Crystal  Symmetry  Functional  Result
Sr3Ni2Ga3  C2/m, monoclinic  r2SCAN meta-GGA  C11 70.0 GPa; C12 41.2 GPa; C13 13.6 GPa; C22 82.0 GPa; C23 22.0 GPa; C33 75.8 GPa
Ca2TiO4  Fddd, orthorhombic  r2SCAN meta-GGA  C44 14.3 GPa; C55 41.4 GPa; C66 36.0 GPa
ZnInCrS4  Imma  r2SCAN meta-GGA  C11 146 GPa; C12 42.3 GPa; C13 64.5 GPa; C22 143 GPa; C23 67.9 GPa; C33 127 GPa
Sc2CoRu  P4/mmm  r2SCAN meta-GGA  C11 227 GPa; C12 62.2 GPa; C13 65.6 GPa; C33 227 GPa; C44 48.7 GPa; C66 53.0 GPa
La4AlSn8  Pmm2, orthorhombic  r2SCAN meta-GGA  C44 33.7 GPa; C55 38.0 GPa; C66 47.6 GPa
ordered In0.5Al0.5F2  C2/c, monoclinic  r2SCAN meta-GGA  C46 -8.5 GPa
Ca2SnO2S2  C2/m, monoclinic  r2SCAN meta-GGA  C46 10.2 GPa
Bi4As3Se  Pm, monoclinic  r²SCAN+rVV10  C46 14.0 GPa
BiCoO(AsO4)  P-1  r²SCAN+U  C11 125 GPa; C12 48.6 GPa; C13 45.5 GPa; C22 116 GPa; C23 42.4 GPa; C33 135 GPa
Sc3Se4  Cmmm  r2SCAN meta-GGA  C44 39.6 GPa; C55 55.0 GPa; C66 38.1 GPa
YPd2In5  Immm  r2SCAN meta-GGA  C11 116 GPa; C12 64.9 GPa; C13 56.3 GPa; C22 134 GPa; C23 74.9 GPa; C33 126 GPa
C12H12BrP  C2/m, monoclinic  r²SCAN+rVV10  C11 20.9 GPa; C12 9.6 GPa; C13 6.8 GPa; C22 19.4 GPa; C23 6.8 GPa; C33 16.5 GPa
La2WO4(TeO3)2  C2/c  r2SCAN meta-GGA  C44 49.5 GPa; C55 35.9 GPa; C66 42.3 GPa; C15 6.6 GPa; C25 8.5 GPa; C35 -8.6 GPa
Ca6MgGa5  Cmmm, orthorhombic  r2SCAN meta-GGA  C11 87.8 GPa; C12 3.0 GPa; C13 32.2 GPa; C22 85.8 GPa; C23 29.7 GPa; C33 48.1 GPa
GdOsB4  Pbam, orthorhombic  r2SCAN meta-GGA  C11 515 GPa; C12 102 GPa; C13 115 GPa; C22 512 GPa; C23 117 GPa; C33 462 GPa
La3Pt4Al7  C2/m, monoclinic  r2SCAN meta-GGA  C44 54.9 GPa; C55 31.7 GPa; C66 36.5 GPa; C15 -5.1 GPa; C25 -6.1 GPa; C35 4.2 GPa
Cr3Al4  I4/mmm  r2SCAN meta-GGA  C11 209 GPa; C12 69.8 GPa; C13 79.8 GPa; C33 146 GPa; C44 145 GPa; C66 106 GPa
Dy2O2(SO4)  C2/c, monoclinic  r2SCAN meta-GGA  C44 85.1 GPa; C55 48.3 GPa; C66 45.1 GPa; C15 -12.5 GPa; C25 14.0 GPa; C35 4.9 GPa
Sc6Co5Pt  Cmmm, orthorhombic  r2SCAN meta-GGA  C44 64.0 GPa; C55 64.1 GPa; C66 68.4 GPa
Ce2N2Se  P-3m1  r2SCAN meta-GGA  C11 185 GPa; C12 85.8 GPa; C13 71.8 GPa; C33 187 GPa; C44 69.5 GPa; C14 -6.8 GPa
Sc2NpO6  P42/mnm  r2SCAN meta-GGA  C11 195 GPa; C12 132 GPa; C13 139 GPa; C33 377 GPa; C44 69.2 GPa; C66 158 GPa
Ag2S2O7  P-1, triclinic  r2SCAN meta-GGA  C45 -2.0 GPa; C46 0.9 GPa; C56 2.1 GPa
La2WO6  C2/c, monoclinic  r2SCAN meta-GGA  C44 50.2 GPa; C55 58.3 GPa; C66 37.6 GPa; C15 7.4 GPa; C25 7.1 GPa; C35 8.9 GPa
Ag4AuGa  Amm2  r2SCAN meta-GGA  C44 21.5 GPa; C55 14.3 GPa; C66 25.5 GPa